DFT (r2SCAN) run on Y6Pd2LiHg3 in I4mm finished: N(E) within ~0.4 eV of E_F = 0.652 states/eV per atom
hybrid DFT (HSE06) run on TaS2 (tantalum(IV) sulfide) in #166 finished: N(E) within ~0.4 eV of E_F = 0.389 states/eV per atom
vdW-DF-C09 run on BaCdAu2Ag in #22 finished: N(E) within ~0.4 eV of E_F = 0.395 states/eV per atom
DFT-PBEsol run on Mg2Y2Ag3Au in #107 finished: N(E) within ~0.4 eV of E_F = 0.587 states/eV per atom, highest zone-center phonon frequency of the computed cell = 224.9 cm-1, mixing enthalpy with respect to P4/mmm MgYAu2 and P4/mmm MgYAg2 = -6.115 meV/atom
hybrid DFT (HSE06) run on Ta2NiAl3 in #194, pressurized to 10 GPa finished: N(E) within ~0.4 eV of E_F = 0.275 states/eV per atom
DFT (r2SCAN) run on Ga2Al3O8 in #12, -1% (010) biaxial strain finished: N(E) within ~0.4 eV of E_F = 0.367 states/eV per atom, strain-induced change in total energy = 2.221 meV/atom, mean in-plane stress (negative in compression) = -3.816 GPa
DFT (r2SCAN) run on Nb8Cu2AlIn in P422 finished: N(E) within ~0.4 eV of E_F = 0.814 states/eV per atom, highest zone-center phonon frequency of the computed cell = 423.1 cm-1, mixing enthalpy with respect to I422 Nb4CuIn and I422 Nb4CuAl = -11.21 meV/atom
hybrid DFT (HSE06) run on TaNb2Ru6Pt3 in #12 finished: N(E) within ~0.4 eV of E_F = 0.472 states/eV per atom, highest zone-center phonon frequency of the computed cell = 240.3 cm-1
HISS+SOC run on ordered Hf0.2Ti0.8S0.8Se1.2 in #156, -3.6% [1-100] uniaxial strain finished: N(E) within ~0.4 eV of E_F = 0.134 states/eV per atom
WC run on Ag6BiSb in #25 finished: N(E) within ~0.4 eV of E_F = 0.296 states/eV per atom
r2SCAN+D3(BJ)+SOC run on HfZr2Rh6Ga3 in Immm finished: N(E) within ~0.4 eV of E_F = 0.288 states/eV per atom
HISS run on BaZn2AlGe in Fmm2 finished: N(E) within ~0.4 eV of E_F = 0.235 states/eV per atom
TM run on SrGaB2O6 in #148 finished: N(E) within ~0.4 eV of E_F = 0.558 states/eV per atom
optB88-vdW run on La2Zn2Al4SiGe in Amm2 finished: N(E) within ~0.4 eV of E_F = 0.467 states/eV per atom, mixing enthalpy with respect to I4mm LaZnAl2Si and I4mm LaZnAl2Ge = 0.083 meV/atom
r2SCAN-L run on Cr4In in #2 finished: N(E) within ~0.4 eV of E_F = 0.821 states/eV per atom
DFT-PBEsol run on Y2CoNiIn4 in #38 finished: N(E) within ~0.4 eV of E_F = 0.670 states/eV per atom, Hill shear modulus = 40.60 GPa, Young's modulus (Voigt–Reuss–Hill average) = 106.2 GPa, highest zone-center phonon frequency of the computed cell = 207.0 cm-1, mixing enthalpy with respect to Cmcm YNiIn2 and Cmcm YCoIn2 = -0.768 meV/atom, ν_VRH = 0.308
DFT-PBEsol run on SrCa2In3Bi6 in #12 finished: N(E) within ~0.4 eV of E_F = 0.449 states/eV per atom, highest zone-center phonon frequency of the computed cell = 155.3 cm-1, mixing enthalpy with respect to P4/mmm SrInBi2 and P4/mmm CaInBi2 = 0.898 meV/atom
DFT-PBEsol run on Sc4Zr2ZnGaC2 in #139 finished: N(E) within ~0.4 eV of E_F = 0.439 states/eV per atom, Hill shear modulus = 93.14 GPa, Young's modulus (Voigt–Reuss–Hill average) = 221.4 GPa, highest zone-center phonon frequency of the computed cell = 572.1 cm-1, ν_VRH = 0.189, speed of sound (longitudinal, polycrystalline) = 7.004 km s⁻¹
HSE12s run on Gd3HfO in #115 finished: N(E) within ~0.4 eV of E_F = 0.634 states/eV per atom, maximum atom-resolved spin moment = 7.171 Bohr magnetons
SCAN+rVV10 run on SnPbSi2 in R3m finished: N(E) within ~0.4 eV of E_F = 0.201 states/eV per atom
LAK run on MgLaPdSi2 in #22 finished: N(E) within ~0.4 eV of E_F = 0.253 states/eV per atom
TM run on RuPt3Cu2Al6 in I4mm finished: N(E) within ~0.4 eV of E_F = 0.325 states/eV per atom
DFT-PBEsol run on Au2Ag8InSn in #8 finished: N(E) within ~0.4 eV of E_F = 0.274 states/eV per atom, Hill shear modulus = 29.38 GPa, Young's modulus (Voigt–Reuss–Hill average) = 81.08 GPa, highest zone-center phonon frequency of the computed cell = 179.2 cm-1, mixing enthalpy with respect to Amm2 AuAg4Sn and Amm2 AuAg4In = 0.087 meV/atom, ν_VRH = 0.380
DFT-PBEsol run on Ti6Hf2NbIn3 in #65 finished: N(E) within ~0.4 eV of E_F = 1.261 states/eV per atom, highest zone-center phonon frequency of the computed cell = 245.6 cm-1, mixing enthalpy with respect to P4/mmm Ti2NbIn and P4/mmm Ti2HfIn = 3.956 meV/atom
HISS run on Ta3Ru in P4/mmm finished: N(E) within ~0.4 eV of E_F = 0.323 states/eV per atom
MS-PBEl run on ordered Ti0.8Zr0.2SSe in #156 finished: N(E) within ~0.4 eV of E_F = 0.253 states/eV per atom
DFT-PBEsol run on CdSn2Te2Se in #5, using the PbSn2Te2Se cell parameters finished: N(E) within ~0.4 eV of E_F = 0.200 states/eV per atom
DFT-PBEsol run on Zn4OTe2S in #111 finished: N(E) within ~0.4 eV of E_F = 0.151 states/eV per atom, mixing enthalpy with respect to P-43m Zn4OS3 and P-43m Zn4OTe3 = 42.81 meV/atom
DFT (LDA) run on Zr3C2S in P63/mmc finished: N(E) within ~0.4 eV of E_F = 0.219 states/eV per atom
vdW-DF2 run on Cu2GeSe3 (copper germanium selenide) in #157 finished: N(E) within ~0.4 eV of E_F = 0.642 states/eV per atom, relative total energy (Imm2 phase taken as zero) = 55.14 meV/atom
vdW-DF run on Pt4Ni6LiAu in #139, using the Pt4Pd6LiAu cell parameters finished: N(E) within ~0.4 eV of E_F = 1.433 states/eV per atom, spin polarization P close to the Fermi level = -51.46 %, maximum atom-resolved spin moment = 0.752 Bohr magnetons
LDA (VWN) run on Y3PdAg2 in #12 finished: N(E) within ~0.4 eV of E_F = 0.741 states/eV per atom